## trigonal ordered YCuGe₀.₅Sn₀.₅ (#156)
PET-OMAD-S (machine-learned potential) results
second-order elastic constant C44: 68.70 GPa
Poisson's ratio from the Hill-averaged bulk and shear moduli: 0.237
speed of sound (longitudinal, polycrystalline): 4.804 km/s
transverse sound velocity vt of the polycrystalline aggregate: 2.821 km/s
Debye temperature ΘD from the average sound velocity: 345.9 K

## tetragonal W₂V₅Hf (#139)
PET-MAD-S 1.6 (machine-learned potential) results
second-order elastic constant C44: 39.60 GPa
Poisson's ratio from the Hill-averaged bulk and shear moduli: 0.378
speed of sound (longitudinal, polycrystalline): 4.598 km/s
transverse sound velocity vt of the polycrystalline aggregate: 2.034 km/s
Debye temperature ΘD from the average sound velocity: 276.8 K

## BeBiO3 (R3)
DFT-PBEsol results
second-order elastic constant C44: -0.17 GPa

## tetragonal K₂TeBr₄I₂ (#87)
PET-MAD-S 1.6 (machine-learned potential) results
second-order elastic constant C44: 6.32 GPa
Poisson's ratio from the Hill-averaged bulk and shear moduli: 0.305
speed of sound (longitudinal, polycrystalline): 2.209 km/s
transverse sound velocity vt of the polycrystalline aggregate: 1.170 km/s
Debye temperature ΘD from the average sound velocity: 116.8 K

## VNb3C2P2 (P3m1)
PET-MAD-S 1.6 (machine-learned potential) results
second-order elastic constant C44: 177.6 GPa
Poisson's ratio from the Hill-averaged bulk and shear moduli: 0.247
speed of sound (longitudinal, polycrystalline): 7.671 km/s
transverse sound velocity vt of the polycrystalline aggregate: 4.449 km/s
Debye temperature ΘD from the average sound velocity: 624.6 K

## rhombohedral Al₂Ga₃N₂As₃ (#160)
SevenNet-l3i5 (machine-learned potential) results
second-order elastic constant C44: 22.43 GPa
Poisson's ratio from the Hill-averaged bulk and shear moduli: 0.359
empirical Vickers hardness estimate: 3.760 GPa
speed of sound (longitudinal, polycrystalline): 4.930 km/s
transverse sound velocity vt of the polycrystalline aggregate: 2.313 km/s
Debye temperature ΘD from the average sound velocity: 293.6 K

## tetragonal Ga₂SbS₄ (#87)
MACE-MPA-0 (machine-learned potential) results
second-order elastic constant C44: 9.14 GPa
Poisson's ratio from the Hill-averaged bulk and shear moduli: 0.127
speed of sound (longitudinal, polycrystalline): 3.083 km/s
transverse sound velocity vt of the polycrystalline aggregate: 2.015 km/s
Debye temperature ΘD from the average sound velocity: 223.3 K

## tetragonal ordered Mg₀.₂₅Cd₀.₅Hg₀.₂₅S (#121)
PET-OMAD-S (machine-learned potential) results
second-order elastic constant C44: 24.68 GPa
Poisson's ratio from the Hill-averaged bulk and shear moduli: 0.370
speed of sound (longitudinal, polycrystalline): 4.039 km/s
transverse sound velocity vt of the polycrystalline aggregate: 1.834 km/s
Debye temperature ΘD from the average sound velocity: 212.6 K